We ran r2SCAN on HSE06 geometries on titanium on the aluminum site (Ti_{Al}) in aluminium nitride (charge -1, spin 1, about C3v symmetry, nucleus: N with 4 Al at 1.89 Å, 4.26 Å from the atom with the most spin, mean of 6 alike) (remark: in a test radical the isotropic part was over 25% off the all-electron value) and found that its isotropic ¹⁴N hfcc is 0.54 MHz and its ¹⁴N anisotropic hyperfine constant b (A∥ = a + 2b) is 0.08 MHz.